Crystal & Space group & System & Method & Remark & Result \\
\hline
Na1 Se8 Ti5 & #12 & neutral vacant selenium site ($\mathrm{Va_{Se}}$) (site 4 of 4), supercell size: 28 atoms & DFT (r2SCAN) & - & mean outward relaxation of the nearest neighbours around the defect 0.441 angstrom; largest host-atom relaxation distance 0.752 angstrom \\
In2 O1 Y6 & #225 & neutral vacant indium site ($\mathrm{Va_{In}}$), supercell size: 36 atoms & DFT (r2SCAN) & - & mean outward relaxation of the nearest neighbours around the defect 0.040 angstrom; largest host-atom relaxation distance 0.043 angstrom \\
Se3 Y2 & #12 & neutral vacant selenium site ($\mathrm{Va_{Se}}$) (site 1 of 2), supercell size: 30 atoms & DFT (r2SCAN) & - & mean outward relaxation of the nearest neighbours around the defect 0.126 angstrom; largest host-atom relaxation distance 0.215 angstrom \\
Cl1 I2 Ti1 & #63 & neutral vacant titanium site ($\mathrm{Va_{Ti}}$), supercell size: 32 atoms & r2SCAN+D3(BJ) & - & mean outward relaxation of the nearest neighbours around the defect 0.114 angstrom; largest host-atom relaxation distance 0.312 angstrom \\
Co2 Fe1 Hf3 & #164 & neutral hafnium on the iron site ($\mathrm{Hf_{Fe}}$), supercell size: 36 atoms & DFT (r2SCAN) & - & mean outward relaxation of the nearest neighbours around the defect 0.112 angstrom; largest host-atom relaxation distance 0.119 angstrom \\
Br6 Mn1 Na2 Sn1 & #146 & neutral sodium on the tin site ($\mathrm{Na_{Sn}}$), supercell size: 40 atoms & DFT (r2SCAN) & - & mean outward relaxation of the nearest neighbours around the defect 0.011 angstrom; largest host-atom relaxation distance 0.132 angstrom \\
Hf1 Ni2 Si8 Ti1 & #1 & neutral vacant silicon site ($\mathrm{Va_{Si}}$) (site 1 of 8), supercell size: 36 atoms & DFT (r2SCAN) & doubtful: a label or description may not fit the structure that was computed & mean outward relaxation of the nearest neighbours around the defect -0.792 angstrom \\
AuCu5Sn4 & P1 & neutral Cu vacancy (next to 2 Au, 3 Cu and 5 Sn), 30-atom cell & DFT (r2SCAN) & - & mean outward relaxation of the nearest neighbours around the defect -0.078 angstrom; largest host-atom relaxation distance 0.260 angstrom \\
Mg1 Pb2 S2 Se1 & #139 & neutral vacant lead site ($\mathrm{Va_{Pb}}$), supercell size: 30 atoms & DFT (r2SCAN) & - & mean outward relaxation of the nearest neighbours around the defect 0.072 angstrom; largest host-atom relaxation distance 0.140 angstrom \\
Ni1 Pd1 Pt1 Sc1 & #47 & neutral vacant nickel site ($\mathrm{Va_{Ni}}$), supercell size: 32 atoms & DFT (r2SCAN) & - & mean outward relaxation of the nearest neighbours around the defect -0.005 angstrom; largest host-atom relaxation distance 0.059 angstrom \\
Y2Ni4ZnAs3 & P-4m2 & neutral Y vacancy, 30-atom cell & DFT (r2SCAN) & - & mean outward relaxation of the nearest neighbours around the defect -0.009 angstrom; largest host-atom relaxation distance 0.064 angstrom \\
C4 Mo1 W1 Zr2 & #10 & neutral vacant molybdenum site ($\mathrm{Va_{Mo}}$), supercell size: 32 atoms & DFT (r2SCAN) & - & mean outward relaxation of the nearest neighbours around the defect 0.049 angstrom; largest host-atom relaxation distance 0.114 angstrom \\
Mg1 O6 Zn5 & #3 & neutral vacant oxygen site ($\mathrm{Va_{O}}$) (next to 4 Zn), supercell size: 24 atoms & DFT (r2SCAN) & - & mean outward relaxation of the nearest neighbours around the defect -0.181 angstrom; largest host-atom relaxation distance 0.203 angstrom \\
Al1 Au1 Ca1 & #157 & neutral vacant calcium site ($\mathrm{Va_{Ca}}$), supercell size: 27 atoms & DFT (r2SCAN) & - & mean outward relaxation of the nearest neighbours around the defect -0.055 angstrom; largest host-atom relaxation distance 0.166 angstrom \\
Al1 Ga1 N4 Sc2 & #6 & neutral scandium on the aluminum site ($\mathrm{Sc_{Al}}$), supercell size: 32 atoms & DFT (r2SCAN) & - & mean outward relaxation of the nearest neighbours around the defect 0.152 angstrom; largest host-atom relaxation distance 0.172 angstrom \\
Sc3C2Sb & P63/mmc & neutral Sc-on-Sb antisite, 36-atom cell & DFT (r2SCAN) & - & mean outward relaxation of the nearest neighbours around the defect 0.035 angstrom; largest host-atom relaxation distance 0.074 angstrom \\